DFT results

We ran DD-r2SCANH with spin-orbit coupling on ordered ZnSn0.5Ge0.5N2 (space group Pc) and found that its theoretical band gap is 2.51 eV.
We ran r2SCAN+rVV10 on Tl4In8SnSi2Te19 (space group C2) (temperature: 300) and found that its lattice thermal conductivity in its best direction at 300 K by the Boltzmann equation in r2SCAN is 0.32 W/(m K), its mean lattice thermal conductivity with one isotope of each element at 300 K by the Boltzmann equation in r2SCAN is 0.26 W/(m K), its share of the heat-carrying phonons' scattering that is by four-phonon collisions at 300 K by the Boltzmann equation in r2SCAN is 14.6 %, its free path beyond which half of the heat is carried at 300 K by the Boltzmann equation in r2SCAN is 28.2 nm, its lattice thermal conductivity along a at 300 K by the Boltzmann equation in r2SCAN is 0.31 W/(m K) and its lattice thermal conductivity along b at 300 K by the Boltzmann equation in r2SCAN is 0.23 W/(m K).
When ordered Sr2Ge0.5Si0.5B2O7 (space group P1) is calculated with G₀W₀@r2SCAN (with r2SCAN's spin-orbit coupling added), the theoretical least direct gap by G0W0 with spin-orbit coupling is 7.83 eV and the theoretical excess of the least direct gap over the band gap by G0W0 with spin-orbit coupling is 0.04 eV.
We ran r2SCAN meta-GGA on MgBeAl3B7 (space group P-6m2) and found that its bulk modulus is 174 GPa.